DFT results

Crystal, System, Method, Remark, "Infrared intensity lost (per cell, as that of one line of the same height) [km/mol]"
Q³ α-cristobalite SiO2(101) surface (4.9 SiOH nm⁻²), "loss peak (mostly the O-H stretch of OH bonded to Hf and Si) in the infrared difference spectrum (after less before, reacting groups only, field normal to the surface, 20 cm-1 line width) of the step O-HfCl2(OH)* + H2O → O-HfCl(OH)2* + HCl (earlier: HfCl4 binds at O-H and loses Cl as HCl, then H2O replaces the grafted group's Cl with OH, releasing HCl), slab model with a cell area of 1.6 nm²", r2SCAN+rVV10, not checked against measurements; the product may have lower forms, 3.8